Calculated properties

r2SCAN+rVV10 run on melt-quenched amorphous aluminum silicon tellurium oxide (Al/(Al+Si+Te) = 0.21, Si/(Al+Si+Te) = 0.1) (remark: a learned potential made the glass) finished: mean Born charge (Al) = 3.14 e, mean Born charge (O) = -2.03 e, mean Born charge (Si) = 3.61 e, mean Born charge (Te) = 4.09 e
r2SCAN+rVV10 run on amorphous Hf50Mg28Zr22 oxide (remark: a learned potential made the glass) finished: electronic dielectric constant = 4.13, static dielectric constant = 19.5